Calculated properties

At the r²SCAN+rVV10 level, a La4O4SeS2(100) slab (space group Amm2, orthorhombic) (remark: a learned potential puts a cut that couldn't be used 0.10 J/m² lower) shows an EA (semi-local DFT) of 2.45 eV and an ionization potential (semilocal DFT) of 4.96 eV. At the r²SCAN+rVV10 level, the (201) surface of Ga6SnO10F2 (space group C2/m) shows an EA (semi-local DFT) of 5.97 eV and an ionization potential (semilocal DFT) of 8.57 eV. According to r²SCAN+rVV10, the (310) surface of Ba4HfTi3O12 (space group I4mm) (remark: from the mean of two faces 0.7 eV apart; a learned potential puts a cut that couldn't be used 0.15 J/m² lower; the crystal distorts in a learned potential) has an EA (semi-local DFT) of 3.07 eV and an ionization potential (semilocal DFT) of 5.59 eV. At the r²SCAN+rVV10 level, a WSi2N4(0001) slab (space group P6_3/mmc, hexagonal) shows an EA (semi-local DFT) of 3.00 eV and an ionization potential (semilocal DFT) of 5.09 eV. At the r²SCAN+rVV10 level, a LiTlBa2Mg4W2O8(PO4)4(001) slab (space group C2, monoclinic) shows an EA (semi-local DFT) of 6.79 eV and an ionization potential (semilocal DFT) of 9.30 eV. According to r²SCAN+rVV10, a Sr3As2S6(20-1) slab (space group P2_1/c, monoclinic) has an EA (semi-local DFT) of 2.99 eV and an ionization potential (semilocal DFT) of 5.16 eV. At the r²SCAN+rVV10 level, the (010) surface of GaVI2Br (space group Cmcm) (remark: about 0.6 eV less on a face of like energy; the crystal distorts in a learned potential) shows an EA (semi-local DFT) of 4.13 eV and an ionization potential (semilocal DFT) of 5.28 eV. At the r²SCAN+rVV10 level, a CrSiTeO8(001) slab (space group P-1, triclinic) shows an EA (semi-local DFT) of 6.44 eV and an ionization potential (semilocal DFT) of 9.13 eV. At the r²SCAN+rVV10 level, a monazite-type yttrium(III) phosphate(011) slab shows an EA (semi-local DFT) of 1.33 eV and an ionization potential (semilocal DFT) of 7.74 eV. At the r²SCAN+rVV10 level, an InAlTeO6(10-12) slab (space group P-31c, trigonal) (remark: about 1.0 eV less on a face of like energy) shows an EA (semi-local DFT) of 5.50 eV and an ionization potential (semilocal DFT) of 8.37 eV. At the r²SCAN+rVV10 level, a NaHoGe2Te4(01-18) slab (space group R-3m, rhombohedral) (remark: about 0.4 eV less on a face of like energy; 4f levels left out) shows an EA (semi-local DFT) of 3.51 eV and an ionization potential (semilocal DFT) of 4.54 eV. At the r²SCAN+rVV10 level, the (210) surface of GaBH4 (space group F-43m) (remark: the crystal distorts in a learned potential) shows an EA (semi-local DFT) of 2.66 eV and an ionization potential (semilocal DFT) of 6.40 eV.